First-principles data

[DFT-PBEsol] MnNiCo2Pd12 (I4/mmm): crystallographic density D_x = 11.32 g/cm^3, mean nearest-neighbour distance = 2.663 angstrom, lattice parameter along the a axis = 5.378 angstrom, unit cell dimension c = 15.30 angstrom, Mn–neighbour distance averaged over the 12 closest atoms = 2.706 angstrom, Ni–neighbour distance averaged over the 12 closest atoms = 2.699 angstrom
[DFT-PBE] ZnCdCr4S8 (F-43m): crystallographic density D_x = 4.044 g/cm^3, mean nearest-neighbour distance = 2.401 angstrom, lattice parameter along the a axis = 10.18 angstrom, Zn–neighbour distance averaged over the 4 closest atoms = 2.394 angstrom, Cd–neighbour distance averaged over the 4 closest atoms = 2.487 angstrom
[PBE+D3(BJ)] TaNbW2S8 (P1): crystallographic density D_x = 6.976 g/cm^3, mean nearest-neighbour distance = 2.420 angstrom, lattice parameter along the a axis = 6.188 angstrom, b-axis length = 6.463 angstrom, unit cell dimension c = 6.473 angstrom, Ta–neighbour distance averaged over the 6 closest atoms = 2.448 angstrom
[DFT-PBEsol] Pt2Co5Ni (Immm): crystallographic density D_x = 13.08 g/cm^3, mean nearest-neighbour distance = 2.539 angstrom, lattice parameter along the a axis = 5.079 angstrom, b-axis length = 5.176 angstrom, unit cell dimension c = 7.179 angstrom, Ni–neighbour distance averaged over the 12 closest atoms = 2.555 angstrom
[DFT-PBEsol] ZrSi2N4 (Imma): crystallographic density D_x = 4.781 g/cm^3, mean nearest-neighbour distance = 1.869 angstrom, lattice parameter along the a axis = 5.854 angstrom, b-axis length = 5.885 angstrom, unit cell dimension c = 8.204 angstrom, Zr–neighbour distance averaged over the 6 closest atoms = 2.127 angstrom
[PBE+D3(BJ)] Hf4S4Te3Se (Cm): crystallographic density D_x = 7.062 g/cm^3, mean nearest-neighbour distance = 2.620 angstrom, lattice parameter along the a axis = 12.84 angstrom, b-axis length = 7.445 angstrom, unit cell dimension c = 8.770 angstrom, angle between the a and c axes of the conventional cell = 133.0 deg
[DFT (r2SCAN)] GaAl5Sb4As2 (Pm): crystallographic density D_x = 4.300 g/cm^3, mean nearest-neighbour distance = 2.536 angstrom, lattice parameter along the a axis = 5.997 angstrom, b-axis length = 4.248 angstrom, unit cell dimension c = 12.76 angstrom, angle between the a and c axes of the conventional cell = 90.02 deg
[DFT-PBE] A15 Nb3Sn (Pm-3n): crystallographic density D_x = 8.780 g/cm^3, mean nearest-neighbour distance = 2.737 angstrom, lattice parameter along the a axis = 5.317 angstrom, Nb–neighbour distance averaged over the 14 closest atoms = 3.090 angstrom; vs lab value: density = 8.95 g/cm³ (Cr3Si type), a = 5.293 Å (A15, 298 K)